Simulation summary

According to PET-OMat-S (machine-learned potential), Nb2Mo3Si10 (Fmmm) has a lowest optical phonon at the zone centre (negative if imaginary) of 106.8 cm⁻¹.

At the DFT (PBEsol) level, Au at the Pd position (Au_Pd) (next to 8 Pd and 4 Ti) in ScTiPd6 (P4/mmm) (on 1 of 24 sublattice sites) (remark: doubtful) shows a substitution energy of -0.06 eV.

At the PET-MAD-S 1.6 (machine-learned potential) level, Ti8In (I4/mmm) shows a lowest optical phonon at the zone centre (negative if imaginary) of 129.4 cm⁻¹.

According to DFT (PBEsol), K at the Sr position (K_Sr) in Sr6TiO8 (Fm-3m) (on 1 of 12 sublattice sites) has a largest spin moment on one atom of 0.154 μB.